Ga2AlIrO6 [P21/m, #11], carriers: electrons by HSE06 with spin-orbit coupling where it matters, at 300 K => m*_DOS,e (HSE06) 0.35 m₀